First-principles data

| Crystal | System | Method | Remark | Result |
|---|---|---|---|---|
| non-crystalline HfO2 with 6.7 surface OH groups per square nanometer | HfCl4 adsorbed on a full inhibitor layer of FC6H4NH2 (bound by FC6H4NH2 + OH* → C6H5NF* + H2O; 3.3 per nm²), less one molecule per cell,, 1.19 nm² periodic slab, gas held at 10 Pa | transition-state theory on rev-vdW-DF2//r2SCAN+rVV10 | not checked against measurements; one patch of a glass that a learned potential made; with estimated vibrations | log10 of the equilibrium fractional coverage by the intact molecule at 250 °C, ignoring reactions 0.0 |
| amorphous SiO2 with 4.1 OH per nm² | reaction O-H* + NiCp2 → O-Ni(C5H5)* + CpH (NiCp2 = bis(cyclopentadienyl)nickel), 1.45 nm² cell, gas at 10 Pa | transition-state theory on HSE06-D3(BJ)//r2SCAN+rVV10 | r2SCAN+rVV10 missed its lab check on sticking probabilities; one patch of a glass that a learned potential made; the adsorbed and transition states count from slightly different forms of the surface; the reference surface relaxed to a lower form; the slab has a lower form | log10(net TOF / s⁻¹) at 150 °C, without competing reactions -1.1; log10(net TOF / s⁻¹) at 250 °C, without competing reactions -0.9; log10(net TOF / s⁻¹) at 350 °C, without competing reactions -0.7; log10(net TOF / s⁻¹) at 450 °C, without competing reactions -0.6 |